Compound; Symmetry; System; Functional; Surface energy [J/m2]
BaLaCuS3; Pnma; (100) surface, ending in Ba over S, LaS, Cu and S; r²SCAN; 0.78
LiIO3(110) slab; Pna21, #33; terminated by O over I and O; r²SCAN; 0.47
CuTaS3; Pnma; (102) surface, ending in S over S; r²SCAN; 0.29
BaAgTeF(101) slab; P4/nmm, #129; terminated by Ba over AgF; r2SCAN+rVV10; 0.63
La2Zn2O5(001) slab; Pnma, #62; terminated by 2 O over 2 O, O and Zn; r²SCAN; 0.97
Fe7Co(11-20) slab; R-3m, #166; terminated by Fe7Co over Fe7Co; r²SCAN; 2.57
SrAuIn(100) slab; Pnma, #62; terminated by Sr over In; r²SCAN; 0.82
CsTl(011) slab; Fddd, #70; terminated by Cs over Cs and Cs; r²SCAN; 0.16
LaScC(012) slab; Pmmn, #59; terminated by LaSc over C; r2SCAN+rVV10; 1.04
TbCo2B2(101) slab; I4/mmm, #139; terminated by B over Co; r²SCAN; 2.68
Bi2Ga4O9(001) slab; Pbam, #55; terminated by half a layer of Bi2O2 over 2 O; r²SCAN; 0.78
CsN3O4(110) slab; Pca21, #29; terminated by Cs over O and Cs; r²SCAN; 0.17
Na2Cu5Si4O14(122) slab; P-1, #2; terminated by O (out of SiO) over O, Si, Si (out of SiO) and O; r²SCAN; 0.89
Zr3Cr2Ga6(001) slab; Pmmn, #59; terminated by 2 Ga over 2 Zr, 2 Ga and Zr; r²SCAN; 1.73
Ba3RuO7; P4/mbm; (101) surface, ending in BaO over O; r²SCAN; 0.58
Sc6CoSb2(10-10) slab; P-62m, #189; terminated by Sc over Sb; r²SCAN; 1.06
ordered SrSe0.25S0.75(201) slab; C2/m, #12; terminated by half a layer of Se over Sr; r2SCAN+rVV10; 0.84
ordered Mg0.2Hg0.8S(100) slab; I-4m2, #119; terminated by MgHg4S5 over MgHg4S5; r2SCAN+rVV10; 0.44
BaCrSeO6; C2; (10-1) surface, ending in O over BaCrSeO3; r²SCAN; 0.43
H-phase Ti2AlC(10-11) slab; -; terminated by half a layer of C over Al; r²SCAN; 2.35
1T-HfS2(0001) slab; -; terminated by S over Hf; r2SCAN+rVV10; 0.16
Pr3Tl5(110) slab; Cmcm, #63; terminated by Tl over Tl and 2 Pr; r²SCAN; 0.83
La3Cr2N6(101) slab; I4/mmm, #139; terminated by CrN over N; r²SCAN; 1.01
TiAuGa2; P4/mmm; (111) surface, ending in TiAuGa2 over TiAuGa2; r²SCAN; 1.26